Simulation summary

With PET-OMat-S (machine-learned potential), we obtain for V$_4$Mn$_2$Ir$_5$Ru (space group I4/mmm, no. 139) a cell volume per atom of 14.1 Å³/atom.